formula; space group; functional; theoretical band gap [eV]
rhombohedral Br12Pb7Te; R-3; r2SCAN+rVV10; 2.68
orthorhombic AsK2Pt; Cmcm; r²SCAN; 0.00
hexagonal Ba3C3CoN3; P63/m; HSE06; 1.18
rhombohedral CaF6Ge; R-3; HSE06; 8.99